Calculated properties

With DD-r²SCANH, we obtain for Mg3Si2O5(OH)4 (P31m) an E_g^dir − E_g (DD-r2SCANH) of 0.00 eV.
With r²SCAN, we obtain for Co2MnIn (Fm-3m) a theoretical density of 8.67 g/cm³, a decomposition energy (negative if stable) of 141 meV/atom, an E_coh of 3.74 eV atom⁻¹ and a Fermi-level density of states of 0.41 per eV per atom.